compound & space group & method & remark & result \\
\hline
zirconium chloride (ZrCl$_{4}$) & Pca2$_{1}$ & r2SCAN+rVV10 & - & electron effective mass for density of states calculations 8.0 m_e; N$_{C}$ (300 K) 5.7e+20 per cm³; gap to the next-higher conduction band 0.00 eV; hole effective mass 6.2 m_e; m*$_{DOS}$,h 9.8 m_e; N$_{v}$ at 300 K 7.8e+20 per cm³ \\
MgNiTiO(PO$_{4}$)$_{2}$ & Pnma & r2SCAN+U & - & formation energy -2.63 eV atom⁻¹ \\
Tl3Y2CrSe6 & C2/m & r2SCAN+rVV10 & - & magnetization M 0.00 μB per atom \\
Sr2Ir2In3 & C2/m & r²SCAN & metallic, and in good metals electrons carry most of the heat & Pugh's ratio B/G 2.13; longitudinal elastic wave velocity (v$_{l}$) 3.61 km s⁻¹; speed of sound (transverse waves) 1.94 km s⁻¹; mean acoustic wave velocity 2.17 km s⁻¹; characteristic Debye temperature Θ 223 K; minimum phonon thermal conductivity 0.50 W/m·K \\
Pd2Te3 & Cmcm & r2SCAN+rVV10 & - & effective electron mass in the b direction 0.31 m_e; electron mass parallel to the c-axis 0.55 m_e; electron mass parallel to the a-axis 0.65 m_e \\
SrCaCuAs2 & Cmc21 & r²SCAN & - & first-neighbor distance r(Cu–As) 2.45 Å; first-neighbor distance r(Ca–As) 2.89 Å; first-neighbor distance r(Sr–As) 3.10 Å \\
AgAu & Pmma & r²SCAN & - & real part of the dielectric function at 633 nm -16; imaginary dielectric function ε$_{2}$(633 nm) 3.6 \\
Bi(NO3)(SeO3) & C2/c & r2SCAN+rVV10 & - & B$_{0}$ 37 GPa \\
VCrMnSi & F-43m & r²SCAN & - & imaginary part of the interband dielectric function at 0.5 eV 10; imaginary part of the interband dielectric function at 0.75 eV 16; imaginary part of the interband dielectric function at 1 eV 12; imaginary part of the interband dielectric function at 1.25 eV 12; imaginary part of the interband dielectric function at 1.5 eV 17; imaginary part of the interband dielectric function at 2 eV 23 \\
Bi$_{2}$CuMnO$_{6}$ & C2 & r2SCAN+U & - & C$_{44}$ 48.9 GPa; C$_{55}$ 20.0 GPa; C$_{66}$ 47.4 GPa; C$_{15}$ -19.4 GPa; C$_{25}$ -2.7 GPa; C$_{35}$ -33.1 GPa \\
C$_{12}$H$_{14}$Cu$_{3}$N$_{16}$O$_{6}$ & P$\bar{1}$ & r2SCAN+rVV10 & - & formation energy -0.12 eV atom⁻¹ \\
Li$_{2}$RuCdH$_{6}$ & Cm & HSE & - & computed minimum direct band gap 4.29 eV; computed band gap in the presence of spin-orbit coupling 3.78 eV \\
YAu8In2 & C2/m & r²SCAN & - & number of electrons in occupied 5p states per In atom 2.4; occupied In 5p band center relative to the Fermi level -4.37 eV \\
Pd3InSb2 & P21/m & r²SCAN & - & number of electrons in occupied 4d states per Pd atom 9.3; occupied Pd 4d band center relative to the Fermi level -3.42 eV; number of electrons in occupied 5s states per In atom 1.3; occupied In 5s band center relative to the Fermi level -5.70 eV; number of electrons in occupied 5p states per In atom 1.9; occupied In 5p band center relative to the Fermi level -3.58 eV \\
CuN$_{2}$F$_{2}$ & C2/m & r2SCAN+rVV10 & - & N quadrupolar coupling magnitude 5.65 MHz; highest zero-field quadrupole resonance frequency of the N nuclei 4.26 MHz; V$_{zz}$(F) -8.14 ×10²¹ V/m²; asymmetry parameter of the electric field gradient at F 0.70 \\
Ca$_{4}$Mg$_{3}$ & R$\bar{3}$ & r²SCAN & - & ħω_p (intraband, unscreened) 3.64 eV; first (lowest) plasmon energy 9.48 eV; −Re(ε)/Im(ε) at a wavelength of 633 nm 1.5; absorptance averaged over the solar spectrum in the opaque limit 26 %; daylight transmission at 10 nm thickness 52 %; width of the photon-energy range with hyperbolic dispersion 0.00 eV \\
La$_{3}$O$_{3}$(AsO$_{4}$) & C2/m & r²SCAN & - & hole effective mass at 2° from the c axis 3.6 m_e; effective hole mass along a direction tilted 2° from the normal to the b–c plane 6.2 m_e; m$_{h}$* along b 23 m_e \\
La$_{2}$CuGa$_{3}$ & Fmmm & r²SCAN & - & number of electrons in occupied 5d states per La atom 2.0; occupied La 5d band center relative to the Fermi level -1.85 eV; number of electrons in occupied 4f states per La atom 0.1; occupied La 4f band center relative to the Fermi level -1.30 eV; number of electrons in occupied 3d states per Cu atom 9.7; occupied Cu 3d band center relative to the Fermi level -3.00 eV \\
LaY$_{3}$ & P6$_{3}$/mmc & r²SCAN & - & mean Bader charge on lanthanum atoms 0.11 e; mean Bader charge on yttrium atoms -0.01 e \\
SrNiRh$_{2}$Ga$_{4}$ & R$\bar{3}$m & r²SCAN & - & number of electrons in occupied 3d states per Ni atom 8.9; occupied Ni 3d band center relative to the Fermi level -2.10 eV; number of electrons in occupied 4d states per Rh atom 8.4; occupied Rh 4d band center relative to the Fermi level -2.76 eV; number of electrons in occupied 4s states per Ga atom 1.2; occupied Ga 4s band center relative to the Fermi level -6.87 eV \\
CaCuAs$_{2}$O$_{7}$ & P2$_{1}$/c & r²SCAN & - & m$_{h}$* along b 14 m_e; hole effective mass at 2° from the c axis 15 m_e \\
Nb$_{3}$VRu$_{2}$ & Cmmm & r²SCAN & - & orbital-resolved DOS at E$_{F}$ for Nb 4d (eV⁻¹ per Nb atom) 0.34; orbital-resolved DOS at E$_{F}$ for V 3d (eV⁻¹ per V atom) 0.65; orbital-resolved DOS at E$_{F}$ for Ru 4d (eV⁻¹ per Ru atom) 0.30 \\
LiVFeSi & F$\bar{4}$3m & HSE & - & computed energy band gap 1.18 eV \\
Sr$_{2}$SbO$_{2}$Se$_{2}$ & C2/m & r²SCAN & - & orbital-resolved DOS at E$_{F}$ for Sr 4d (eV⁻¹ per Sr atom) 0.10; orbital-resolved DOS at E$_{F}$ for Sb 5s (eV⁻¹ per Sb atom) 0.53; orbital-resolved DOS at E$_{F}$ for Sb 5p (eV⁻¹ per Sb atom) 0.029; orbital-resolved DOS at E$_{F}$ for O 2p (eV⁻¹ per O atom) 0.24; orbital-resolved DOS at E$_{F}$ for Se 4p (eV⁻¹ per Se atom) 0.31 \\
Na$_{2}$SrMnCl$_{6}$ & R3 & HSE & - & magnitude of the largest Mn magnetic moment within atomic spheres 4.52 μ_B \\
GaH2(BH4) & C2/c & r2SCAN+rVV10 & - & first-neighbor distance r(B–H) 1.21 Å; first-neighbor distance r(Ga–H) 1.52 Å \\
Fr$_{4}$RhO$_{4}$ & C2/m & r2SCAN+rVV10 & - & effective mass of holes normal to the (100) plane 13 m_e; c-axis hole effective mass 20 m_e; m$_{h}$* along b 39 m_e \\
Sc6PdCu2 & Immm & r²SCAN & - & bare plasma frequency ω$_{pl}$ 2.00 eV; Fermi velocity v$_{F}$ (rms) 1.89 ×10⁵ m/s; resistivity–mean free path product (ρλ) 25.5 ×10⁻¹⁶ Ω m²; plasma frequency along the direction where it is lowest 1.92 eV; largest principal plasma frequency 2.10 eV; ρλ product along the best axis 22.7 ×10⁻¹⁶ Ω m² \\
Ag$_{3}$Zn & P4/mmm & r²SCAN & - & B$_{0}$ 105 GPa \\
La$_{2}$BiAs$_{3}$ & Imm2 & HSE & - & computed energy band gap 0.30 eV \\
Sc$_{2}$CoSn$_{6}$ & Cmmm & r²SCAN & - & computed energy band gap 0.00 eV \\
TaRu2 & Pnma & r²SCAN & - & ⟨V$_{Bader}$⟩(Ta) 12.4 Å³; ⟨V$_{Bader}$⟩(Ru) 16.3 Å³ \\